Relaxed structures from a DFT study of the aqueous cleavage of the Si-O bond of SiF3-OTi(OH)3 (a cluster model of a silicate of Ti) by H3PO4; 3 further explicit waters

They can include metastable forms and fragments. Learned potentials proposed many of the starting structures.

The reactants' complex (3 F, 12 H, 11 O, 1 P, 1 Si and 1 Ti atoms, singlet), relaxed in B3LYP-D4 in a continuum of water:
29
pbc="F F F"
O 1.952 3.593 0.208
Ti 1.049 2.039 0.184
O 1.797 0.885 -1.067
O 1.191 1.365 1.821
O -0.714 2.262 -0.317
Si -2.266 1.987 -0.391
F -2.881 1.392 0.946
F -3.056 3.349 -0.638
F -2.71 1.041 -1.584
O -0.602 -3.281 -0.058
P -0.331 -1.928 -0.603
O -1.032 -0.75 0.176
O 1.221 -1.647 -0.571
O -0.849 -1.768 -2.07
O 0.034 0.379 -3.205
O -0.257 -0.72 2.684
O 0.325 -3.339 2.57
H 1.907 4.269 -0.49
H 2.693 1.023 -1.419
H 0.722 0.569 2.196
H 0.698 0.663 -2.537
H -0.805 -0.704 1.156
H 1.492 -0.701 -0.768
H -0.531 -0.929 -2.561
H 0.544 0.184 -4.006
H -0.91 -0.555 3.381
H 0.022 -1.675 2.769
H 1.269 -3.559 2.56
H 0.027 -3.442 1.635

The products' complex (3 F, 12 H, 11 O, 1 P, 1 Si and 1 Ti atoms, singlet), relaxed in B3LYP-D4 in a continuum of water:
29
pbc="F F F"
O 0.118 3.962 1.761
Ti 0.274 2.364 0.931
O -1.071 1.109 1.61
O 1.871 1.657 1.333
O 0.014 2.465 -0.818
Si -1.774 -1.358 -1.186
F -0.994 -1.025 -2.593
F -1.828 -2.928 -0.756
F -3.217 -1.522 -2.035
O 1.318 -2.886 -1.001
P 1.119 -1.685 0.022
O 1.345 -2.069 1.437
O 2.161 -0.559 -0.38
O -0.269 -1.14 -0.305
O 1.2 0.715 -2.485
O -0.179 -0.673 3.209
O -2.412 -0.154 -0.226
H -0.356 4.728 1.393
H -1.625 0.629 0.912
H 2.162 0.874 0.81
H 2.145 -3.386 -0.892
H 1.712 0.976 -3.267
H 1.923 -0.081 -1.233
H 0.492 0.12 -2.799
H -0.877 -1.255 3.547
H 0.38 -1.242 2.62
H -0.75 0.397 2.286
H -3.335 0.086 -0.398
H 0.453 1.882 -1.498

An intermediate (3 F, 12 H, 11 O, 1 P, 1 Si and 1 Ti atoms, singlet), relaxed in B3LYP-D4 in a continuum of water:
29
pbc="F F F"
O -1.182 -0.212 2.47
Ti 0.656 0.011 2.119
O 1.378 -1.575 1.48
O 1.485 0.441 3.668
O 0.845 1.259 0.905
Si 0.321 1.646 -0.703
F -0.159 1.925 -2.321
F -1.093 2.416 -0.145
F 1.214 3.054 -0.721
O -1.389 -0.278 -3.08
P -1.417 -0.821 -1.589
O -0.789 -2.259 -1.639
O -2.807 -0.885 -1.043
O -0.475 0.06 -0.757
O 1.76 -1.85 -1.128
O -2.89 0.778 0.929
O 1.85 0.769 -1.424
H -1.494 -0.475 3.352
H 1.714 -1.864 -0.13
H 1.946 1.276 3.854
H -0.986 0.622 -3.118
H 2.504 -2.412 -1.392
H 1.776 -2.22 2.087
H 2.703 1.109 -1.107
H -2.358 1.524 0.544
H 0.215 -2.241 -1.55
H -2.973 0.099 0.165
H -2.234 0.341 1.625
H 1.877 -0.237 -1.351

An intermediate (3 F, 12 H, 11 O, 1 P, 1 Si and 1 Ti atoms, singlet), relaxed in B3LYP-D4 in a continuum of water:
29
pbc="F F F"
O 1.795 0.558 0.264
Ti 0.368 -0.386 -1.058
O 0.039 1.274 -1.874
O 1.411 -2.043 -0.23
O -0.87 -0.257 0.223
Si -1.896 -0.195 1.508
F -1.29 -0.181 3.021
F -3.511 -0.154 1.307
F -1.992 -1.9 1.59
O 0.495 2.382 1.63
P -0.902 2.683 1.197
O -0.997 3.059 -0.328
O -1.528 3.942 1.932
O -1.934 1.587 1.514
O -0.344 -3.809 0.571
O 2.203 -0.424 -2.282
O -0.419 -1.551 -2.213
H 2.564 0.948 -0.18
H 0.46 1.57 -2.695
H 0.799 -2.779 0.089
H 1.364 1.29 0.802
H -0.051 -4.402 1.28
H -0.99 4.751 1.877
H -0.57 2.39 -0.969
H -0.981 -3.193 0.993
H 2.619 -1.295 -2.386
H 2.146 -0.044 -3.174
H 1.977 -1.801 0.521
H 0.035 -2.018 -2.932

An intermediate (3 F, 12 H, 11 O, 1 P, 1 Si and 1 Ti atoms, singlet), relaxed in B3LYP-D4 in a continuum of water:
29
pbc="F F F"
O -0.199 -0.714 3.301
Ti 1.195 -0.803 1.702
O 1.679 0.778 1.628
O 2.332 -1.826 2.721
O -0.531 -1.002 0.623
Si -1.767 0.118 0.028
F -1.711 0.864 1.482
F -2.747 -1.139 -0.287
F -2.989 1.187 -0.442
O 1.019 2.207 -0.484
P 0.557 1.267 -1.658
O -0.814 0.647 -1.23
O 0.206 2.223 -2.836
O 1.564 0.235 -2.023
O -0.212 -3.273 -0.673
O -2.244 3.008 -2.558
O 2.064 -1.512 -0.085
H -0.952 -0.118 3.13
H 1.333 1.725 0.346
H 3.13 -1.464 3.138
H -0.515 -1.87 0.114
H -0.741 2.607 -2.773
H 3.008 -1.731 -0.034
H -0.581 -3.3 -1.57
H 0.151 -0.478 4.177
H 0.739 -3.106 -0.797
H -2.344 3.92 -2.242
H -2.571 2.445 -1.827
H 1.942 -0.896 -0.87

An intermediate (3 F, 12 H, 11 O, 1 P, 1 Si and 1 Ti atoms, singlet), relaxed in B3LYP-D4 in a continuum of water:
29
pbc="F F F"
O -3.44 0.511 -1.141
Ti -1.86 0.218 -0.963
O -1.445 0.991 0.85
O -1.543 -0.636 -2.861
O 0.593 -0.305 -1.015
Si 2.019 0.483 -0.612
F 1.416 1.896 -1.361
F 3.312 0.565 -1.599
F 2.643 -0.965 0.045
O 2.901 -0.253 2.703
P 1.8 0.861 2.349
O 2.006 2.015 3.26
O 0.429 0.2 2.343
O 2.125 1.287 0.847
O -1.146 2.015 -1.764
O -1.918 -1.666 -0.188
O -0.115 -2.292 1.51
H -0.624 -0.685 -3.178
H -2.112 1.467 1.368
H -2.095 -0.359 -3.611
H 2.983 -0.92 1.994
H 0.145 -1.412 1.892
H -0.161 2.105 -1.725
H -1.432 2.265 -2.658
H -1.226 -1.964 0.514
H -0.43 -2.824 2.256
H -2.779 -2.043 0.053
H -0.676 0.691 1.477
H 0.628 -1.247 -0.786

The products' complex (3 F, 12 H, 11 O, 1 P, 1 Si and 1 Ti atoms, singlet), relaxed in B3LYP-D4 in a continuum of water:
29
pbc="F F F"
O -0.605 -0.737 0.948
Ti 0.218 -2.036 -0.6
O 0.498 -3.604 -1.538
O 1.157 -2.908 1.121
O -1.21 -1.221 -1.863
Si 0.609 2.693 1.762
F 1.305 3.375 3.131
F -0.73 2.31 2.603
F 1.754 1.537 1.717
O 0.015 3.6 -1.561
P -0.034 2.065 -1.216
O 1.393 1.527 -1.608
O -1.137 1.378 -1.943
O -0.184 1.935 0.329
O 1.429 -0.992 -1.036
O -1.716 -3.287 0.233
O 0.768 4.103 0.893
H -1.502 -0.896 1.279
H 1.11 -2.396 1.946
H 0.886 -3.814 1.347
H -2.126 -1.528 -1.765
H 1.262 -3.7 -2.127
H -1.227 -0.211 -1.92
H 1.494 0.534 -1.411
H -0.538 0.227 0.759
H -1.877 -4.084 -0.296
H -2.565 -2.817 0.243
H 1.207 4.84 1.343
H 0.346 4.107 -0.77

The reactants' complex (3 F, 12 H, 11 O, 1 P, 1 Si and 1 Ti atoms, singlet), relaxed in B3LYP-D4 in a continuum of water:
29
pbc="F F F"
O 0.603 2.397 1.429
Ti -1.048 1.299 0.7
O -2.146 2.511 0.638
O 0.531 -0.485 0.69
O -1.357 0.564 2.472
Si -0.771 -0.574 3.38
F -1.487 -0.594 4.811
F 0.781 -0.435 3.729
F -0.971 -2.059 2.831
O -0.616 -1.945 -1.356
P -0.055 -1.563 -2.701
O -1.246 -1.83 -3.742
O 1.12 -2.564 -3.131
O 0.509 -0.183 -2.854
O 2.848 1.019 0.962
O -2.175 -0.187 -0.215
O -0.128 1.654 -1.143
H 1.495 1.963 1.333
H -2.909 0.091 -0.785
H 0.359 -1.118 -0.039
H 0.542 2.735 2.337
H 3.458 0.816 1.689
H 0.887 -3.507 -3.07
H -1.046 -1.573 -4.659
H 3.405 1.352 0.241
H -1.665 -0.911 -0.701
H 1.455 -0.172 0.616
H -0.497 2.382 -1.667
H 0.125 0.918 -1.794

An intermediate (3 F, 12 H, 11 O, 1 P, 1 Si and 1 Ti atoms, singlet), relaxed in B3LYP-D4 in a continuum of water:
29
pbc="F F F"
O 2.277 -0.291 1.138
Ti 1.908 1.134 -0.21
O 3.292 1.319 -1.369
O 1.617 2.686 0.649
O 0.452 0.552 -0.932
Si -1.152 0.285 -1.553
F -2.654 -0.154 -2.161
F -0.738 1.001 -3.018
F -1.748 1.761 -0.959
O -1.249 0.255 2.373
P -1.174 -0.949 1.381
O 0.158 -1.649 1.444
O -2.309 -1.887 1.977
O -1.621 -0.534 -0.017
O 1.012 -2.844 -0.836
O -1.006 2.648 1.415
O -0.531 -1.354 -2.23
H 2.785 -0.115 1.948
H 3.349 0.901 -2.244
H 0.705 2.843 1.005
H -1.162 1.201 2.012
H -2.322 -2.787 1.609
H 0.118 -1.936 -1.687
H 1.946 -2.604 -0.941
H 1.454 -0.867 1.362
H 0.757 -2.513 0.06
H -1.377 2.492 0.515
H -1.547 3.34 1.826
H -1.239 -1.932 -2.559

An intermediate (3 F, 12 H, 11 O, 1 P, 1 Si and 1 Ti atoms, singlet), relaxed in B3LYP-D4 in a continuum of water:
29
pbc="F F F"
O 0.308 -2.162 0.602
Ti 0.27 -0.289 1.404
O 1.762 0.298 0.031
O -0.637 -0.64 2.945
O -0.972 0.228 0.347
Si -2.231 0.89 -0.721
F -2.549 2.069 0.44
F -3.369 -0.178 -0.127
F -3.316 1.613 -1.777
O -0.597 -1.085 -4.069
P -0.377 -0.783 -2.511
O 0.703 0.283 -2.341
O -0.07 -2.125 -1.898
O -1.734 -0.195 -2.02
O 0.759 1.632 2.17
O 2.097 -0.976 2.489
O -0.877 2.12 -1.386
H 0.165 -2.2 -0.422
H 0.824 1.732 3.134
H -0.235 -0.852 3.802
H -0.791 -0.296 -4.604
H 1.537 2.07 1.785
H 2.671 -0.037 0.056
H -0.496 2.687 -0.695
H 2.835 -1.369 1.995
H 1.446 0.275 -0.93
H 1.961 -1.55 3.261
H 1.034 -2.761 0.838
H -0.12 1.6 -1.798
